Computed values

## monoclinic Sc₅Se₅Si (No. 12)
r2SCAN results
plasma frequency ωp: 2.72 eV
RMS Fermi velocity: 5.23 ×10⁵ m/s
bulk resistivity × electron mean free path: 35.7 ×10⁻¹⁶ Ω m²
minimum plasma frequency: 2.44 eV
maximum Drude plasma frequency: 3.12 eV
ρλ along the most favorable axis: 28.0 ×10⁻¹⁶ Ω m²

## orthorhombic ScTeY₂ (No. 38)
r2SCAN+rVV10 results
Te 5p electron count per atom (filled states): 4.4
barycentre of the filled part of the Te 5p band referenced to the Fermi energy: -4.57 eV

## tetragonal Al₂MgTi (No. 123)
r2SCAN results
color coordinate L*: 77
colour parameter a*: 0.00
CIELAB b*: 1
C* (CIELAB color): 1

## orthorhombic S₄Sr₂V (No. 34)
r2SCAN+rVV10 results
fully spin-polarised energy range at the top of the valence band: 1.48 eV
conduction band edge splitting ΔEc between spin channels: 0.65 eV